## InGa3O6 (P-1), v_Ga, Wyckoff 2i, x = 0.11, y = 0.17, z = 0.71, growth conditions giving the defect its lowest formation energy
r2SCAN with HSE06 band edges results
E_form at the VBM (q = +3): 1.78 eV
E_form at the VBM (q = +2): 2.75 eV
E_form at the VBM (q = +1): 4.04 eV
E_form at the VBM (q = 0): 5.73 eV
E_form at the VBM (q = -2): 9.69 eV
E_form at the VBM (q = -3): 12.41 eV

## magnesium orthovanadate (Mg3V2O8) (R-3m), H_i, growth conditions most conducive to defect formation
r2SCAN with HSE06 band edges results
E_form at the VBM (q = +1): -2.43 eV
E_form at the VBM (q = 0): 0.71 eV

## MgHgCd2Se4 (I-42m), La_Hg
DD-RSH-CAM results
(+/0) thermodynamic transition level above the valence band edge: 2.10 eV
donor ionization energy (+/0): 0.01 eV

## Sc2RuIn(1 0 1) slab (P4/mmm), In termination above Sc
DFT-r2SCAN results
work function: 3.93 eV

## KCdCl3 (Pnma), (001) surface, ending in Cl over K
r2SCAN+rVV10 results
E_surf: 0.32 J/m^2

## Cu2BeSnSe4 (I-4), (102) surface, ending in Se over Cu2BeSnSe
DFT-r2SCAN results
work function: 5.44 eV

## NiMnTeS (R3m)
r2SCAN+rVV10 results
area-normalized exfoliation energy: 24.2 meV/Å²
E_exfol/atom: 79 meV atom⁻¹
N(EF) of the monolayer: 0.39 per eV per atom
vacuum level difference between the two sides of the monolayer: 0.63 eV
monolayer total magnetic moment: 3.5 μB per formula unit

## Nb2O2(SO4)3 (Pna21), v_O, site 4a: 0.12 0.65 0.23
r2SCAN with HSE06 band edges results
spectral width of the emission at T = 300 K (h⁺ capture, initial q = +1): 0.81 eV

## α-tin(1 1 0) slab (Fd-3m), Sn termination above Sn
DFT-r2SCAN results
E_surf: 0.72 J/m^2
expt.: Sn (I41/amd): mean surface energy = 0.673 J/m² (at melting point, in vacuum, zero creep)

## CdBeS2 (I-42d), F_S
r2SCAN with HSE06 band edges results
remark: further charges may be stable
E_ZPL (hole capture, initial charge -1): 2.22 eV
Franck-Condon shift dFC for capture of a hole by a center of charge -1: 0.54 eV
mean phonon energy Eph for capture of a hole by the -1 charge state: 32 meV
lower limit of the Huang-Rhys parameter for hole capture at q = -1: 16.8
classical hole capture barrier (q = -1): 1.31 eV
peak emission energy Eem for hole capture at charge -1 (if radiative): 1.68 eV

## hexavanadium tridecaoxide (V6O13) (Fmmm), (1 1 5) surface plane, 5 O termination above V
DFT-r2SCAN results
work function: 5.47 eV

## Np0.267Sc0.733N (Fm-3m), random-alloy phase
DFT-r2SCAN results
mean absolute spin magnetic moment within Np atomic spheres: 2.67 μB

## ordoñezite (zinc antimonate), Pr_Zn, growth conditions most conducive to defect formation
r2SCAN with HSE06 band edges results
defect formation energy E^f for a mid-gap Fermi level: 1.15 eV

## CaZnGe(0001) slab (P63/mmc), ZnGe termination above Ca
DFT-r2SCAN results
work function: 5.09 eV

## C20H32CdN4O6S2 (P-1), (01-1) surface, ending in H (out of C2O2NH2) over H, 2 H (out of NH2), C2H (out of C3H3), CH2 (out of C3H3), N (out of NH2), 3 H, H, H, C2O2NH (out of C2O2NH2) and C2OH2, from the bulk band edges
r2SCAN+rVV10 results
electron affinity (EA): 2.17 eV

## In2Se2S (C2/m), S_In, Wyckoff 4i, x = 0.12, y = 0, z = 0.44, growth conditions giving the defect its lowest formation energy
r2SCAN+rVV10 with HSE06 band edges results
remark: The perfect crystal gains by a distortion that a defect or a carrier set off in another calculation, so it is probably unstable at 0 K, and these numbers are for the undistorted form
defect formation energy E^f for a mid-gap Fermi level: 1.39 eV

## Ba4MnTaO8 (Cmmm), (111) surface, ending in O over 2 Ba
r2SCAN+U results
E_surf: 0.88 J/m^2

## Ag2HfF6 (P-62m), F vacancy, site 3g at 0.66 0 0.5, in the growth that favours it most
r2SCAN with HSE06 band edges results
defect formation energy E^f for a mid-gap Fermi level: 1.25 eV

## Ca3Ge2As4 (P21/c), Sn_As, 4e site, x = 0.49, y = 0.2, z = 0.77, in the growth limit that most favours the defect
r2SCAN with HSE06 band edges results
defect formation energy E^f for a mid-gap Fermi level: 0.99 eV

## Pd3Be(0 1 0) slab (Cmcm), Pd termination above 2 Pd
DFT-r2SCAN results
Δz of surface Pd (positive away from the slab center): -0.16 angstrom

## In2(C2O4)(SeO3)2·4H2O(0 1 0) slab (P-1), H termination above O, from the bulk band edges
r2SCAN+rVV10 results
electron affinity (EA): 2.91 eV

## Mg2CdZnS4 (I-42m), N_S
DD-RSH-CAM results
remark: further charges may be stable
(3+/2+) thermodynamic transition level above the valence band edge: 0.08 eV
(3+/2+) thermodynamic transition level below the conduction band edge: 4.23 eV
(2+/+) thermodynamic transition level above the valence band edge: 0.95 eV
(2+/+) thermodynamic transition level below the conduction band edge: 3.36 eV
(+/-) thermodynamic transition level above the valence band edge: 1.57 eV
(+/-) thermodynamic transition level below the conduction band edge: 2.74 eV

## Ba2VN3 (Cmce), Si_N, at (0, 0.1, 0.37), Wyckoff 8f
DFT-HSE06 results
acceptor ionization energy (0/-): 1.53 eV
(0/-) thermodynamic transition level below the conduction band edge: 0.87 eV

## Hf2Ni3Rh3(1 1 2) slab (Pmmm), Hf2Ni3Rh3 termination above Hf2Ni3Rh3
DFT-r2SCAN results
Δz of surface Ni (positive away from the slab center): -0.11 angstrom
Δz of surface Hf (positive away from the slab center): -0.06 angstrom
Δz of surface Rh (positive away from the slab center): -0.03 angstrom

## Gd3NbO7 (Cmcm), neutral v_O, Wyckoff site 16h, x = 0.2, y = 0.38, z = 0.53, oxygen-rich growth
DFT-r2SCAN results
energy of formation: 5.61 eV

## HZO (HfZrO4) (Pc), Si_Hf–v_Hf center, modeled as an ordered alloy
DFT-HSE06 results
remark: Si_Hf–v_Hf(-4) may not be converged; some electrons of Si_Hf(-2) may be the host's own; v_Hf can rearrange into a lower defect
pair binding energy (Fermi energy at the conduction band edge, positive means attraction): 0.03 eV

## Li(NH3)At (P21)
r2SCAN+rVV10 results
area-normalized exfoliation energy: 15.3 meV/Å²
E_exfol/atom: 36 meV atom⁻¹
single-layer ionisation potential: 5.22 eV
χ (monolayer): 1.23 eV

## UPdGe(0 0 1) slab (Pnma), PdGe termination above U
DFT-r2SCAN results
local magnetic moment of the topmost U atoms: 2.53 μB

## ZrP2S6(1 0 0) slab (P42/m), P termination above 2 S
DFT-r2SCAN results
E_surf: 0.29 J/m^2

## ilmenite-type LiNbO3 (R-3), N on O's site
r2SCAN with HSE06 band edges results
remark: further charges may be stable
unpaired-spin count for q = +3: 2
unpaired-spin count for q = -1: 0.00

## Cd2GeSiP4 (I-4), C on P's site
r2SCAN with HSE06 band edges results
acceptor ionization energy (0/-): 0.03 eV
(0/-) thermodynamic transition level below the conduction band edge: 2.05 eV

## Heusler Rh2MnGe (Fm-3m), (111) surface, ending in Rh over Ge
DFT-r2SCAN results
work function: 4.25 eV